Compound & System & Theory & Remark & O 1s chemical shift in binding energy, referenced to the average of all O sites in the defect-free film [eV] \\
\hline
low-density a-InGaZnO$_{4}$ model with ρ = 5.53 g·cm⁻³ & O atom (neighbours Zn at 1.92 Å (which has 5 O), In at 2.02 Å (5 O), In at 2.06 Å (4 O); 2.77 Å from the defect) at an O vacancy holding two H (charge 0; as two H on metals; the missing O was bonded to 1 In, 1 Ga and 1 Zn; nearest metals Zn at 2.6 Å, In at 2.6 Å, Ga at 2.7 Å, Zn at 2.9 Å and Zn at 3.2 Å) & LAK ΔSCF on r²SCAN geometries & not checked against measurements; a learned potential made the glass & -0.94 \\